First-principles data

Within r2SCAN, ScHf2N2 (space group Immm) is found to have a bulk modulus of 178 GPa.
ZrTi2 (310) (space group C2/m) was studied in r2SCAN, where its WF equals 3.92 eV.
ScZrN2 (space group R-3m) was studied in phonons alone in PBEsol, at 300 K, where its electron MFP at room temperature equals 9.2 nm.
Hg2PoSe (101) (space group P2/m) was studied in r2SCAN+rVV10, where its WF equals 4.86 eV.
InHf6N4 (space group R-3m) was studied in PBEsol, where its bulk modulus equals 198 GPa.
Within HSE06, HgZnO2 (space group R-3m) is found to have a computed electronic band gap of 2.23 eV.
Within r2SCAN, Al2O(TeO3)2 (space group P-3m1) is found to have a calculated density of 3.23 g cm⁻³, an energy relative to the most stable decomposition products of 136 meV/atom and an E_coh of 4.83 eV per atom.
CoNi3Si8 (space group I4/mmm) (spin-orbit: if heavy) was studied in phonons alone in r2SCAN, at 300 K, where its phonon-limited electrical resistivity at room temperature (r2SCAN, including any spin-orbit correction) equals 6.80 micro-ohm cm and its electron λ_mfp (300 K, r2SCAN, any SOC correction applied) equals 35.0 nm.